DFT results

* Cu3CdTi8 [C2/m]: DFT-PBEsol cell volume per atom 15.6 A^3/atom
* C40 titanium disilicide, -1% biaxial strain parallel to (10-10): r²SCAN+D3(BJ) mean density of states in a window of roughly ±0.2 eV centred on EF 0.358 states/eV per atom, total energy per atom referenced to zero strain 3.790 meV per atom, mean in-plane stress σ∥ (positive = tensile) -4.503 GPa
* TaVS4 [P2_12_12]: MACE-MPA-0 (machine-learned potential) ΔE relative to the P2/c configuration -5.942 meV per atom
* IrTeF [P3m1]: r²SCAN+D3(BJ) ΔEf -0.75 eV per atom